Simulation summary

Q: What does r2SCAN+rVV10 give for C16H16N2O2S (space group P-1)?
A: The splitting of the top two valence bands is 0.01 eV.

Task: estimate the r2SCAN+rVV10 result for NaSnP (space group P63mc).
Answer: splitting of the top two valence bands 0.59 eV

Q: What does r2SCAN+rVV10 give for In2Se3 (space group P-3m1)?
A: The splitting of the top two valence bands is 0.15 eV.

Q: What does DFT-r2SCAN give for K2UO4 (space group Pbam)?
A: The splitting of the top two valence bands is 0.00 eV.

Task: estimate the DFT-r2SCAN result for NaLi5Cl6 (space group C2/m).
Answer: splitting of the top two valence bands 0.00 eV

Task: estimate the DFT-r2SCAN result for RaGaAlO4 (space group P321).
Answer: splitting of the top two valence bands 0.00 eV

Task: estimate the DFT-r2SCAN result for Sr2ZnSnO5 (space group Cmc21).
Answer: splitting of the top two valence bands 0.03 eV

Task: estimate the DFT-r2SCAN result for CsSc3F10 (space group Pmma).
Answer: splitting of the top two valence bands 0.00 eV